Computed values

[RPBE on r²SCAN geometries] disilicon dinitride oxide, O primary knock-on atom (PKA), sinoite phase, lattice parameters c < b < a, knock-on atom bound to 2 Si, supercell of 200 atoms at 0 K, launched with 13.1 eV in the [0.31 -1 -0.4] direction, 80° from head-on toward a bonded neighbour, N atom 4.1 Å ahead and 0.8 Å off the launch line, single run (remark: not checked against measurements): energy stored in the relaxed damage = 6.79 eV
[PBE0-D3(BJ)/SMD//B3LYP-D4 with 12 explicit outer waters] the aqueous equilibrium [Sb(OH)3] + C5H8O2 ⇌ [Sb(C5H7O2)(OH)2] + H2O, ligand, in any protonation state: acetylacetonate (remark: not checked against measurements, and ωB97M-V/SMD's mean absolute error on binding constants is 1.8 log units): log10 of the equilibrium constant at 25 °C = -1.1
[HISS] wurtzite GaN [P63mc], Tc on Ga's site, net spin 2 μB at charge +2 and 1 μB at charge +1 (remark: from an extrapolated curve; such barriers missed their lab check, and real ones can be far lower): classical capture barrier from the configuration-coordinate curves (electron capture at charge +2) = 1.43 eV
[PBEsol] wz-AlN with a cation-site Cr concentration of 25%, relaxed lattice parameters and positions (zero stress), one Al36Cr12N48 SQS, no configurational averaging (remark: not checked against measurements): lattice constant a = 3.140 Å, lattice constant c = 4.983 Å
[rev-vdW-DF2] SiHN(CH3)2* → SiN(CH3)2* + H* on the Si-terminated NbSi2(10-12) surface (remark: this method missed its lab check): activation barrier from the adsorbed reactant = 0.14 eV
[rev-vdW-DF2] reaction 1/2 [RhCl(PF3)2]2(g) → Rh(s) + 2 PF3(g) + 1/2 Cl2(g) (remark: this method missed its lab check, putting depositions too far uphill): electronic reaction energy = 1.91 eV, reaction free energy with each gas at 1 bar (200 °C) = 0.26 eV, reaction free energy with each gas at 1 bar (300 °C) = -0.05 eV, reaction free energy with each gas at 1 bar (400 °C) = -0.36 eV
[ωB97M-V/SMD//B3LYP-D4] aqueous cleavage of the Sb-O bond of Sb(OH)2-OSb(OH)2 (a cluster model of the native oxide of a III-V compound of Sb) by H3PO4, plus 3 explicit H2O, etchant conc. 1 M, proceeding associatively (remark: this method missed its lab check): Gibbs energy of the reactant complex relative to the separated reactants (25 °C) = 17.1 kJ/mol, Gibbs energy of the first transition state relative to the separated reactants (Sb-O forms and H transfer, 25 °C) = 24.6 kJ/mol, Gibbs energy of the intermediate relative to the separated reactants (adduct, 25 °C) = 7.8 kJ/mol, Gibbs energy of the product complex relative to the separated reactants (25 °C) = 10.6 kJ/mol
[optB88-vdW//rev-vdW-DF2] adlayer of CN on Al-terminated γ-TiAl(110), supercell area of 1.37 nm² (remark: not checked against measurements; the surface itself rearranges; lies above a mixture of thinner and denser layers in rev-vdW-DF2): mean formation energy per adsorbate (5.8 per nm², against CH4(g), NH3(g) and H2(g)) = 1.25 eV, mean formation energy per adsorbate (7.3 per nm², against CH4(g), NH3(g) and H2(g)) = 1.27 eV
[r²SCAN-D4/SMD//B3LYP-D4] the aqueous cleavage of the Si-O bond of Si(OSi(OH)3)2F-OSi(OH)3 (a cluster model of SiO2) by acid hydrolysis with H3O⁺, 3 further explicit waters, etchant at 1 mol/L, associative path (remark: this method missed its lab check; probably too high, as the hydronium must stay beside the bond): Gibbs energy barrier at 25 °C (largest rise from the reactants or any minimum reached first) = 85.7 kJ/mol, log10 of the Eyring rate per bond in s⁻¹ (25 °C, 1 mol/L of etchant) = -2.2
[r2SCAN] amorphous In-Ga-Zn-O (In:Ga:Zn = 2:1:1), O atom (bonded to 1 Ga and 2 Zn; to 1 In, 1 Ga and 2 Zn without the defect; 3.62 Å from the defect) at an O vacancy holding one H (charge +1; as H on metal; the missing O was bonded to 2 In and 1 Ga; nearest metals In at 2.1 Å, In at 2.4 Å, Zn at 2.6 Å, Ga at 2.7 Å and Zn at 3.1 Å) (remark: not checked against measurements; a learned potential made the glass; without the cell's charged background, about 0.2 eV higher per unit of positive charge; with the core hole its sign may differ): initial-state O 1s binding-energy shift (relative to its element's mean in the defect-free film) = -0.06 eV, initial-state O 1s binding-energy shift (relative to the same atom without the defect) = -0.03 eV
[HSE06] 3R-moly disulfide [R3m], chromium at an interstitial site (remark: a lower state may be missing; a less sure level; less sure for a partly filled d or f shell; this method missed its lab check): transition level above valence band (+2/+1) = 0.34 eV, transition level below conduction band (+2/+1) = 1.00 eV
[r²SCAN+rVV10] Si(111) surface with all other sites capped by H, band of the Si-H stretch of SiH bonded to three Si (one mode per cell) at the reacting site after the step PH3(g) → PH2* + H* (at two neighbouring top atoms (bare Si and bare Si)), 1.2 nm² surface cell (remark: the product may have lower forms): harmonic wavenumber = 2150 cm-1, anharmonic wavenumber (Morse estimate) = 2070 cm-1, harmonic wavenumber with D in place of H = 1546 cm-1
[B3LYP-D4/C-PCM with 12 explicit outer waters] NbOF(OH)4²⁻ ion in water solution, octahedral, spin multiplicity 1: mean bond length from Nb to F = 2.209 Å, mean bond length from Nb to oxo = 1.776 Å, mean bond length from Nb to hydroxide = 2.027 Å, number of hydrogen bonds donated to the outer waters = 2, number of hydrogen bonds accepted from the outer waters = 9
[BEEF-vdW on rev-vdW-DF2 geometries] bare (0001)-oriented cobalt surface, ordered monolayer of the thiol C2H6S (R-SH → RS* + ½ H2, R = ethyl), 5.44 molecules/nm², 2 per cell (remark: not checked against measurements; uncertain by about 0.2 μB): change in the ferromagnetic slab's spin moment on coating = -0.4 μB per molecule
[r2SCAN] orthorhombic Pca2₁ Hf0.5Zr0.5O2, (001) film with ε_xx = ε_yy = -1% in the film plane, one Hf16Zr16O64 SQS supercell, all polar units switched together via the tetragonal phase (remark: not checked against measurements): switching barrier = 64.4 meV per formula unit, spontaneous polarization (half the charge switched along c) = 55.5 μC/cm²
[HSE06 ΔSCF on r²SCAN+rVV10 geometries] hydroxylated monoclinic HfO2 (-111) facet with 2.3 terminal OH and 2.3 μ-OH groups per nm², surface Hf atom (bonded to 7 O; 1.6 Å below the adsorbate-free surface's top heavy atom) beside reacted HF (split into F (on Hf) and H (on O)), surface concentration Γ = 0.76 nm⁻² (remark: its lab check passed, but had no case like this; other products may be lower; less sure for a transition metal in a compound): core-level Hf 4f7/2 binding-energy shift (relative to the substrate's own line) = 0.32 eV